First-principles data

Q: What does HSE give for interstitial Fe in zinc-blende SiGe (F-43m) (an ordered alloy, charge +1, spin 3/2, about C3v symmetry, nucleus: Ge with 4 Si at 2.40 to 2.44 Å and 1 Fe at 2.84 Å, 2.84 Å from the atom with the most spin, mean of 3 alike) (remark: the isotropic part lacks core polarization)?
A: The isotropic ⁷³Ge hyperfine coupling a is -2.75 MHz and the axial ⁷³Ge hyperfine coupling b (A∥ = a + 2b) is 0.23 MHz.